We ran DFT (r2SCAN) on SnTi$_{4}$C$_{3}$ (#194) and found that its net magnetic moment μ is 0.00 Bohr magnetons per atom.
We ran r2SCAN+rVV10 on Cd$_{3}$AsI$_{2}$Br (#6) and found that its net magnetic moment μ is 0.00 Bohr magnetons per atom.
We ran DFT (r2SCAN) on CoScSb (#216) and found that its net magnetic moment μ is 0.00 Bohr magnetons per atom.
When Na6Bi2O (C2/c) is calculated with r2SCAN+rVV10, the net magnetic moment μ is 0.00 Bohr magnetons per atom.
We ran DFT (r2SCAN) on KBaHf6N9 (P312) and found that its net magnetic moment μ is 0.00 Bohr magnetons per atom.
We ran DFT (r2SCAN) on W4Mo (I4/mmm) and found that its net magnetic moment μ is 0.00 Bohr magnetons per atom.
We ran r2SCAN0 on TmBa$_{26}$O$_{26}$N (#44) (remark: 4f moments left out) and found that its net magnetic moment μ is 0.00 Bohr magnetons per atom.
We ran r2SCAN+rVV10 on Bi$_{2}$AgCuK$_{4}$ (#12) and found that its net magnetic moment μ is 0.00 Bohr magnetons per atom.
When CdCu$_{15}$LaSr$_{39}$O$_{64}$ (#5) is calculated with DFT (r2SCAN), the net magnetic moment μ is 0.00 Bohr magnetons per atom.
We ran DFT (r2SCAN) on Sc3Ru2GaGe2 (Cmcm) and found that its net magnetic moment μ is 0.00 Bohr magnetons per atom.
We ran r2SCAN+rVV10 on GaCu$_{2}$BTe$_{4}$ (#121) and found that its net magnetic moment μ is 0.00 Bohr magnetons per atom.
When Nb2Mo3O14 (Pmn21) is calculated with DFT (r2SCAN), the net magnetic moment μ is 0.00 Bohr magnetons per atom.
When Cu$_{4}$LiGe (#216) is calculated with DFT-PBEsol, the net magnetic moment μ is 0.00 Bohr magnetons per atom.
When GaTiTeSeSCl (P-3m1) is calculated with r2SCAN+D4, the net magnetic moment μ is 0.00 Bohr magnetons per atom.
When PdMgTeO$_{6}$ (#163) is calculated with DFT (r2SCAN), the net magnetic moment μ is 0.00 Bohr magnetons per atom.
We ran DFT (r2SCAN) on VAgB$_{2}$O$_{6}$ (#36) and found that its net magnetic moment μ is 0.00 Bohr magnetons per atom.
When Th$_{7}$GdLaPb$_{7}$Cl$_{48}$ (#143) is calculated with r2SCAN+rVV10 (remark: the magnetic order is undecided), the net magnetic moment μ is 0.11 Bohr magnetons per atom.
When Nb$_{2}$SrO$_{4}$ (#57) is calculated with DFT (r2SCAN), the net magnetic moment μ is 0.00 Bohr magnetons per atom.
We ran r2SCANh on half-Heusler PtHfGe and found that its net magnetic moment μ is 0.00 Bohr magnetons per atom.
We ran r2SCAN+rVV10 on P$_{15}$S$_{2}$ (#7) and found that its net magnetic moment μ is 0.00 Bohr magnetons per atom.
We ran DFT (r2SCAN) on Bi$_{3}$RhMg$_{4}$Rb$_{4}$ (#12) and found that its net magnetic moment μ is 0.00 Bohr magnetons per atom.
We ran r2SCAN+rVV10 on CaCrO4 (I41/amd) and found that its net magnetic moment μ is 0.00 Bohr magnetons per atom.
When NiHf$_{3}$As$_{7}$ (#62) is calculated with DFT (r2SCAN), the net magnetic moment μ is 0.00 Bohr magnetons per atom.
When VTaO$_{5}$ (#85) is calculated with r2SCAN+U, the net magnetic moment μ is 0.00 Bohr magnetons per atom.